First-principles data

Calculations on the (010) facet of gallium aluminum arsenide Ga2AlAs3 (space group No. 44) (18.3 Å thick film) with revTPSS yield an E_vac − E_VBM of 5.1 eV.
Calculations on the (11-20) facet of Al2AsP (space group No. 160) (9.9 Å thick film) with HSE06 yield an E_vac − E_VBM of 6.0 eV.